Within r2SCAN+rVV10, Cs₂Pm₂PaSe₆ [C2/m, no. 12] is found to have a sizes of spin moments without 4f moments (with spin-orbit coupling, Pa) of 0.93 μB and a net spin moment without 4f moments (with spin-orbit coupling) of 0.95 μB per formula unit.
Cr3Rh3S8 [P-1] was studied in r2SCAN, where its states at the Fermi level equals 0.30 per eV per atom.
Ac3Nb2N5S2 [I4/mmm] was studied in r2SCAN, where its electron density of states mass equals 0.52 m_e, its effective density of conduction states at 300 K equals 9.5e+18 per cm³, its distance to the next conduction band equals 0.12 eV, its hole mass equals 1.2 m_e, its hole density of states mass equals 2.7 m_e and its effective density of valence states at 300 K equals 1.1e+20 per cm³.
KSr₂LaSe₄ [P2/m, no. 10] was studied in r2SCAN+rVV10, where its theoretical least direct gap equals 1.77 eV.